DFT results

crystal, space group, system, theory, remark, result
NbP, I41md, "freestanding 0.67 nm (100) film, 4 atomic planes, ordered array of 2.6 F adatoms per nm² on the upper surface", PBEsol on rescaled r²SCAN geometries, -, DOS at EF per conductor atom 0.547 states/(eV atom)
NiSi, Pnma, "randomly placed S atoms on Si sites, 3.1 per 100 lattice sites, or 6% of the Si sites", LDA on PBEsol geometries, -, Fermi-level DOS per atom 0.32 states/(eV atom)
TiAl, P4/mmm, "free-standing 1.71 nm diameter [110] nanowire, indices of the four-atom cell, 40 atoms per repeat, as Al20Ti20", RPBE on rescaled r²SCAN geometries, -, Fermi-level DOS per atom 1.01 states/(eV atom)
TaSi2, P6222, "freestanding 1.09 nm (0001) film, number of atomic layers N = 5", r²SCAN, -, Fermi-level DOS per atom 0.738 states/(eV atom)
Re, P63/mmc, "freestanding 0.89 nm (0001) film, number of atomic layers N = 4", PBEsol + non-self-consistent spin-orbit coupling on rescaled r²SCAN geometries, -, Fermi-level DOS per atom 0.619 states/(eV atom)
ScAl3, Pm-3m, "random distribution of In on the Al sublattice, Al-site fraction 8%, overall site fraction 5.8/100", r²SCAN on PBEsol geometries, -, Fermi-level DOS per atom 0.31 states/(eV atom)
ZrN, Fm-3m, "random distribution of Si on the Zr sublattice, Zr-site fraction 12%, overall site fraction 5.8/100", LDA on PBEsol geometries, -, Fermi-level DOS per atom 0.32 states/(eV atom)
Ta2Si, I4/mcm, "freestanding 0.78 nm (101) film, atomic layers: 12, termination: Ta on Si (both surfaces), as-cut outer layer spacing: 0.34 Å", PBEsol + non-self-consistent spin-orbit coupling on rescaled r²SCAN geometries, -, Fermi-level DOS per atom 0.731 states/(eV atom)
W, Im-3m, "randomly placed Mg atoms on W sites, 12.0 per 100 lattice sites", GGA-PBEsol, -, Fermi-level DOS per atom 0.51 states/(eV atom)
Cu, Fm-3m, "random distribution of S on the Cu sublattice, N_defects/N_sites = 12.0/100", r²SCAN on PBEsol geometries, -, Fermi-level DOS per atom 0.25 states/(eV atom)
AlIr, Pm-3m, "nitrogen atoms inserted at random interstitial positions, 11.8 defects per 100 lattice sites, starting position selected by DFT screening", LDA on PBEsol geometries, the interstitials may not be on their most stable site; many interstitials left their starting site; not fully relaxed, Fermi-level DOS per atom 0.23 states/(eV atom)
PtSi, Pnma, "free-standing [100] nanowire (d = 1.17 nm), 40-atom Pt20Si20 repeat unit", PBEsol on rescaled r²SCAN geometries, partly reconstructed from the ideal cut, Fermi-level DOS per atom 0.388 states/(eV atom)
Os2Al3, I4/mmm, "free-standing 0.77 nm diameter [110] nanowire, 15 atoms per repeat, as Al9Os6", PBEsol on rescaled r²SCAN geometries, -, Fermi-level DOS per atom 0.939 states/(eV atom)
Rh, Fm-3m, "randomly placed Mg atoms on Rh sites, 2.9 per 100 lattice sites", r²SCAN on PBEsol geometries, -, Fermi-level DOS per atom 1.1 states/(eV atom)
Ni2Al3, P-3m1, "randomly placed C atoms on Ni sites, 6.0 per 100 lattice sites, or 15% of the Ni sites", LDA on PBEsol geometries, "many defects may have changed form on relaxing; a cell changed shape, which a film might not allow", Fermi-level DOS per atom 0.30 states/(eV atom)
Ta, Im-3m, "random distribution of Zn on the Ta sublattice, N_defects/N_sites = 6.0/100", LDA on PBEsol geometries, -, Fermi-level DOS per atom 1.1 states/(eV atom)